Calculated properties

formula  symmetry  case  method  result  experiment
CdHSF  P6$_{3}$mc, no. 186  -  G0W0 with spin-orbit coupling  theoretical band gap 3.6 eV  -
CeCmO$_{4}$  R$\bar{3}$m, no. 166  -  HSE06 hybrid DFT  theoretical least direct gap 0.53 eV  -
CsTa3Ni4Sb2  P4/nmm, #129  -  r2SCAN+rVV10  exfoliation energy 22.3 meV/Å²  -
NbMoO$_{4}$  P$\bar{1}$, no. 2  (10$\bar{1}$) face  r2SCAN meta-GGA  surface energy 1.6 J/m²  -
Cs$_{2}$Ga$_{2}$Te$_{3}$S  C2/c, no. 15  -  the study of doping limits (r2SCAN, against HSE06's band edges)  p-type doping limit above the valence-band top -0.28 eV; n-type doping limit below the conduction-band bottom 0.12 eV; higher doping limit 0.12 eV  -
RbHf5N6  P63/mmc  -  r2SCAN meta-GGA  density 11.33 g/cm³; energy above competing phases 35 meV/atom; cohesive energy 6.81 eV/atom; states at Fermi level 0.22 per eV per atom  -
TiGa$_{3}$  Pm$\bar{3}$m, no. 221  -  r2SCAN meta-GGA  energy above competing phases 72 meV/atom; states at Fermi level 0.56 per eV per atom  -
LuScPd  C2/m, no. 12  species: H2 O2  r2SCAN meta-GGA  energy given off on taking up H2 2.14 eV per molecule; mass that the first step takes up as H2 0.31 %; energy given off on taking up O2 12.79 eV per molecule; mass that the first step takes up as O2 1.6 %  -
TaNb$_{5}$C$_{6}$  P6$_{3}$/mcm, no. 193  -  r2SCAN meta-GGA  bulk modulus 316 GPa  -
Ca$_{5}$H$_{2}$Si$_{2}$O$_{8}$  P2$_{1}$/c, no. 14  ion: Cu, by: interstitial, directions: 1  a search for hops corrected in HSE06 (with a learned potential, which alone relaxed some or all structures)  migration barrier for interstitial Cu along the easiest path, by HSE06 1.82 eV  -
CdSc$_{2}$Se$_{4}$  Fd$\bar{3}$m, no. 227  (111) face  r2SCAN+rVV10  surface energy 0.8 J/m²  -
Mo$_{3}$Al$_{2}$B$_{12}$  Cmmm, no. 65  -  r2SCAN meta-GGA  net magnetic moment 0.0 μB per atom  -
LaInS$_{2}$  R$\bar{3}$m, no. 166  -  HSE06 hybrid DFT  theoretical band gap 2.2 eV  -
Ag$_{2}$ZrCl$_{6}$  P4$_{2}$/mnm, no. 136  -  r2SCAN+rVV10  net magnetic moment 0.0 μB per atom  -
NaHg$_{2}$AlO$_{4}$  P4$_{2}$/mcm, no. 132  -  r2SCAN meta-GGA  net magnetic moment 0.0 μB per atom  -
RhBi$_{2}$  P31m, no. 157  -  r2SCAN+rVV10  density 11.42 g/cm³; energy above competing phases 68 meV/atom; cohesive energy 3.77 eV/atom; states at Fermi level 0.47 per eV per atom  RhBi2 (α, P21/c): density = 11.86 g/cm³ (pycnometric)